[r2SCAN molecular dynamics] Al2O3, primary knock-on oxygen atom, α-Al2O3 structure type, 4 coordinating Al atoms, supercell of 190 atoms at 0 K, momentum imparted along [-0.77 -0.23 1 0.05], 53° from the vector to a coordinating atom, O atom 2.5 Å ahead lying 0.6 Å off the recoil line: maximum excursion d_max of the primary knock-on atom (PKA) following a recoil of 11.9 eV = 1.24 Å, maximum excursion d_max of the primary knock-on atom (PKA) following a recoil of 14.3 eV = 1.38 Å, maximum excursion d_max of the primary knock-on atom (PKA) following a recoil of 17.2 eV = 1.56 Å, maximum excursion d_max of the primary knock-on atom (PKA) following a recoil of 20.6 eV = 1.83 Å, maximum excursion d_max of the primary knock-on atom (PKA) following a recoil of 22.6 eV = 2.09 Å, maximum excursion d_max of the primary knock-on atom (PKA) following a recoil of 24.8 eV = 3.09 Å
[r2SCAN with HSE06 band edges] ordered Hf0.5Zr0.5O2 [P2_1, no. 4], Mg(Hf), ordered alloy (remark: the carriers may be the host's own; a charge may not be stable; the host's gap may be too narrow; the carriers probably lie mostly on the host's atoms): E(+2/0) - E_VBM = 0.35 eV, E_CBM - E(+2/0) = 5.36 eV
[LAK on r2SCAN geometries] amorphous In-Ga-Zn oxide (In:Ga:Zn = 1:1:4), Zn atom (bonded to 4 O; to 5 O without the defect; 1.99 Å from the defect) at an O vacancy (charge +2; the missing O was bonded to 1 In and 3 Zn; nearest metals Zn at 2.0 Å, Zn at 2.3 Å, In at 2.4 Å, Zn at 2.6 Å and Zn at 3.3 Å) (remark: such values missed their lab check; a learned potential made the glass): ⁶⁷Zn quadrupolar coupling constant C_Q = 14.9 MHz
[LAK + Boltzmann transport with a constant relaxation time] β-Ta2H, r2SCAN-optimized geometry with lattice parameters a < b < c (remark: the same calculation in r2SCAN missed its lab check on Hall coefficients for a constant mean free path): low-field ordinary Hall constant at 295 K for a field applied along the a direction (positive if hole-like) = 1.32 ×10⁻¹⁰ m³/C, low-field ordinary Hall constant at 295 K for a field applied along the b direction (positive if hole-like) = 0.712 ×10⁻¹⁰ m³/C, ordinary Hall resistivity per unit field ρH/B at 295 K for weak B along c (negative for electron-like conduction) = 0.041 ×10⁻¹⁰ m³/C, direction-averaged ordinary low-field Hall coefficient RH at 295 K (negative for electrons) = 0.692 ×10⁻¹⁰ m³/C
[HSE06 ΔSCF on r2SCAN+rVV10 geometries] dehydrated amorphous SiO2 with strained, exposed Si sites and 1.4 free OH/nm², Co atom (in C7H5CoO2; bonded to 7 C, and to Si of the surface) of reacted CoCp(CO)2 (inserted into a surface Si-O bond), at a coverage of 0.69/nm² (remark: its lab check passed, but had no case like this; one small patch, and a learned potential made the glass; the surface is metastable, as it has a lower form; its calibration, in a metal, may not carry over; other products may be lower; less sure for a transition metal in a compound): Co 2p3/2 core ionization energy (relative to the vacuum level of the surface with no adsorbate, calibrated using one experimental peak) = 787.22 eV
[r²SCAN] amorphous In-Ga-Zn-O (In:Ga:Zn = 3:1:2), In atom (bonded to 6 O; 3.08 Å from the defect) at interstitial H (charge -1; as H on metal; nearest metals In at 1.8 Å, Ga at 2.2 Å, Zn at 2.3 Å, In at 3.1 Å and In at 3.3 Å) (remark: such values missed their lab check, which had only other elements; a learned potential made the glass; usually not the lowest form at this charge; the sign means little, as η is near 1): C_Q(¹¹⁵In) = 302 MHz, electric-field-gradient (EFG) asymmetry η = 0.90
[r²SCAN] InGaZnO4 [P2/m, no. 10], Ga(i), no cation disorder, net spin moment 1 μB in charge state +2 and 0 μB in charge state +1, charge state +1 being a metastable configuration (remark: one charge is never the lowest (negative U); the same atoms are lower as another defect; this method missed its lab check): E(+2/+1) - E_VBM = 1.75 eV, E_CBM - E(+2/+1) = 0.04 eV
[transition-state theory on rev-vdW-DF2//r2SCAN+rVV10] bare Ru(0001), tricarbonyl(trimethylenemethane)ruthenium adsorbed on a full inhibitor layer of iodoethane (bound by EtI → C2H4* + I* + ½ H2; 2.5 per nm²), less one molecule per cell,, 1.57 nm² cell, gas at 10 Pa (remark: not checked against measurements; the inhibitors move aside, over an unknown barrier; with estimated vibrations): log10(equilibrium coverage) of the molecularly adsorbed species at 250 °C, as a fraction of sites and with reactions neglected = 0.0
[CCSD(T)//ωB97X-D3(BJ)] gaseous SiHFBrI, name: bromofluoroiodosilane: vertical IE = 10.18 eV, adiabatic ionization potential = 9.94 eV
[r²SCAN] wurtzite ZnO, (0001) film at +3% biaxial strain, single domain (remark: not checked against measurements): e33 piezoelectric coefficient = 1.77 C m⁻², e31 piezoelectric coefficient = -0.38 C m⁻², e15 piezoelectric coefficient = -0.38 C m⁻², piezoelectric stress constant e31,f of a clamped thin film = -1.52 C m⁻²
[ωB97M-V/SMD//B3LYP-D4] second intermediate in the aqueous oxidation of the Ga-P bond of Ga(OH)2(H2O)-PH2 (a cluster model of GaP) by Cl2, 3 further explicit waters, etchant at 1 mol/L, multistep oxidation; at this point: with the bond whole and no new group other than water on the metal after the oxidant has split: Wiberg bond index of the Ga–P bond to the leaving group = 0.62, IAO net charge q(Ga) of the central atom = 1.21 e, partial charge on the leaving phosphorus from intrinsic atomic orbital analysis = 0.52 e
[RPA@PBEsol//r2SCAN+rVV10] pyridine adsorbed on β-Si3N4(0001) with 6.0 F and 6.0 NH per nm², coverage 0.67 × 10¹⁴ cm⁻², molecular state (remark: not checked against measurements): electronic adsorption energy ΔE_ads, exothermic negative = -0.38 eV